- triclinic C8H24Cl2CuN4O8 [P-1]: r2SCAN+rVV10 depth of the other spin channel's band edge below the valence band maximum 0.94 eV, spin splitting between the conduction band edges 3.09 eV
- cubic Ra2GdTaO6 [Fm-3m]: r2SCAN depth of the other spin channel's band edge below the valence band maximum 0.11 eV, spin splitting between the conduction band edges 0.21 eV
- CrSn2V3(PO4)6 [P1]: r2SCAN+U depth of the other spin channel's band edge below the valence band maximum 1.39 eV, spin splitting between the conduction band edges 0.98 eV
- cubic TaSBr [F-43m]: r2SCAN depth of the other spin channel's band edge below the valence band maximum 0.52 eV, spin splitting between the conduction band edges 0.25 eV
- rhombohedral CsRbV2Cl8 [R-3]: r2SCAN+U+rVV10 depth of the other spin channel's band edge below the valence band maximum 1.75 eV, spin splitting between the conduction band edges 0.89 eV
- rhombohedral NiMnI4 [R-3m]: r2SCAN+U+rVV10 depth of the other spin channel's band edge below the valence band maximum 0.31 eV, spin splitting between the conduction band edges 1.06 eV
- perovskite HoMnO3: r2SCAN+U depth of the other spin channel's band edge below the valence band maximum 1.72 eV, spin splitting between the conduction band edges 1.90 eV
- Sr3PuO6 [R-3]: r2SCAN+U depth of the other spin channel's band edge below the valence band maximum 0.96 eV, spin splitting between the conduction band edges 0.70 eV
- cubic Cs2MoCl6 [Fm-3m]: r2SCAN+U+rVV10 depth of the other spin channel's band edge below the valence band maximum 0.66 eV, spin splitting between the conduction band edges 1.17 eV
- Rb3NpGe2O8 [C2/m]: r2SCAN+U depth of the other spin channel's band edge below the valence band maximum 0.35 eV, spin splitting between the conduction band edges 0.72 eV
- cubic Cs2NbBr6 [Fm-3m]: r2SCAN+rVV10 depth of the other spin channel's band edge below the valence band maximum 1.68 eV, spin splitting between the conduction band edges 0.47 eV
- Cd2PaVO6 [R3]: r2SCAN depth of the other spin channel's band edge below the valence band maximum 2.48 eV, spin splitting between the conduction band edges 0.14 eV
- Ag3Ru(NH3)6(CN)6·2H2O [P-1]: r2SCAN+rVV10 depth of the other spin channel's band edge below the valence band maximum 0.08 eV, spin splitting between the conduction band edges 2.23 eV
- orthorhombic Ba2CuF6 [Cmce]: r2SCAN+U depth of the other spin channel's band edge below the valence band maximum 0.23 eV, spin splitting between the conduction band edges 3.08 eV
- buergerite tourmaline NaFe3Al6Si6O21(BO3)3F: r2SCAN+U depth of the other spin channel's band edge below the valence band maximum 0.08 eV, spin splitting between the conduction band edges 0.08 eV
- YCu3O2(SeO3)2Cl [Pmmn]: r2SCAN+U depth of the other spin channel's band edge below the valence band maximum 0.16 eV, spin splitting between the conduction band edges 1.41 eV